First-principles data

hexagonal Pr<sub>3</sub>NbO<sub>4</sub>Cl<sub>6</sub> (11-20) (space group P6<sub>3</sub>/m, #176), terminated by Cl (out of OCl), with Cl, Cl, Cl (out of PrCl), Pr (out of PrCl), Pr, O (out of OCl) and OCl beneath, from the bulk band edges; DFT-HSE06 (remark: 4f levels left out); E<sub>vac</sub> − E<sub>CBM</sub> 4.8 eV
rhombohedral Na<sub>4</sub>CdP<sub>2</sub> (10-14) (space group R-3m, #166), terminated by Na (out of NaP), with P (out of NaP) and Na beneath, from the bulk band edges; DFT-HSE06; E<sub>vac</sub> − E<sub>CBM</sub> 2.0 eV
NaS2 (space group I-42d), As on S's site, site 16e at 0.12 0.65 0.65; DD-RSH-CAM; E(+/0) - E<sub>VBM</sub> 1.38 eV; E<sub>CBM</sub> - E(+/0) 2.72 eV; E(0/-) - E<sub>VBM</sub> 2.41 eV; E<sub>CBM</sub> - E(0/-) 1.68 eV
orthorhombic MgNb<sub>2</sub>O<sub>6</sub> (space group Pbcn, #60), oxygen self-interstitial (O<sub>i</sub>); r2SCAN with HSE06 band edges; emission FWHM at room temperature for electron capture in charge state +1 0.74 eV
rhombohedral La<sub>2</sub>MgNiO<sub>6</sub> (space group R-3, #148), magnesium vacancy (V<sub>Mg</sub>), in the growth environment that most promotes this defect; r2SCAN with HSE06 band edges; formation energy at the VBM for charge state +2 2.27 eV; formation energy at the VBM for charge state -2 4.77 eV
CaWO4 (space group I41/a), Li on Ca's site, in the growth that favours it most; r2SCAN with HSE06 band edges (remark: further charges may be stable); defect formation energy with E<sub>F</sub> halfway between the VBM and CBM 0.64 eV
Zr<sub>0.35</sub>Mo<sub>0.65</sub>S<sub>2</sub> (space group R3m, #160), disordered solid solution; r2SCAN+rVV10; average first-neighbour Mo–S interatomic distance 2.42 angstrom; average first-neighbour Zr–S interatomic distance 2.55 angstrom
monoclinic ordered Zr<sub>0.5</sub>Ti<sub>0.5</sub>O<sub>2</sub> (space group P2/c, #13), fluorine on the oxygen site (F<sub>O</sub>), at (x, y, z) = (0.24, 0.08, 0.59), Wyckoff 4g; DFT-HSE06 (remark: further charges may be stable); E(+/0) - E<sub>VBM</sub> 3.84 eV; E<sub>CBM</sub> - E(+/0) 0.90 eV